Computed values

crystal  space group  system  method  remark  result
Gd2 O3  R-3, rhombohedral  -  DFT-r2SCAN  the magnetic order is undecided  largest atomic moment 6.85 μB; magnetisation 0.52 T; lead of parallel spins over the best other order -4.3 meV per magnetic atom
SrNdPt4  F-43m  -  DFT-r2SCAN  -  volume 19.6 Å³ per atom
O19 Sr4 Ta6  I23, cubic  gap: HSE06, wavelength: 589, thickness: 500  r²SCAN with independent particles and HSE06's gap, at long wavelengths  -  long-wave refractive index by independent particles 1.99; long-wave birefringence by independent particles 0.000
TaMoN  P4/nmm  -  DFT-r2SCAN  -  ratio of the second-greatest to the greatest of the three principal plasma energies 1; share of sunlight that a flat surface absorbs 43 %; transmittance of daylight through a film 200 nm thick 0.00 %; plasmonic quality −ε1/ε2 at 555 nm 0.00; reflectance at 555 nm 55 %; contrast of the reflectance between polarisations at 555 nm 0 points
Ga1 Li1 S4 Zn2  I-42m, tetragonal  -  perturbation theory (r²SCAN)  -  electronic permittivity, as AMSET was given it 5.0
In1 K1 Te2  I4/mcm, tetragonal  -  a photodiode's simulation (drift-diffusion, with HSE06's gap and AMSET on r²SCAN's bands)  -  bandwidth-efficiency product 0.00 GHz; quantum efficiency at 670 nm 0.00 %
Al14 O33 Sr12  I-4, tetragonal  -  DFT-HSE06  -  calculated least direct gap 2.92 eV; density 3.48 g/cm³; energy above competing phases 11 meV/atom
Ge1 Sc2 Se1  I41/amd, tetragonal  -  DFT-HSE06  -  calculated band gap 0.00 eV
K3Sr2SbO6  C2/m  -  DFT-r2SCAN  -  volume 16.6 Å³ per atom
Bi2 Cs2 Pd3  C2/m, monoclinic  -  r²SCAN+rVV10  -  magnetic moment 0.00 μB per atom
CaTm2O4  Fd-3m  -  DFT-r2SCAN  -  lattice thermal conductivity in its best direction at 600 K by the Boltzmann equation in r2SCAN 7.19 W/(m K)
Ca2 Cu2 Hf1 S5  C2/m, monoclinic  -  PBE0  -  calculated least direct gap 2.03 eV; calculated band gap with spin-orbit coupling 1.80 eV; density 4.64 g/cm³; energy above competing phases 27 meV/atom
O13 Ta2 Te4  Pc, monoclinic  -  DFT-r2SCAN  -  volume 14.8 Å³ per atom
B2 Fe5 Ge1(102)  I4/mcm, tetragonal  -  DFT-r2SCAN  -  work function 4.63 eV
Al1 N2 Sc1(100)  Pmc21, orthorhombic  -  DFT-r2SCAN  -  surface energy 1.84 J/m²
Hg1 Te4 Zn3  Pmn21, orthorhombic  -  DFT-r2SCAN  -  lattice thermal conductivity in its best direction at 300 K by the Boltzmann equation in r2SCAN 2.95 W/(m K)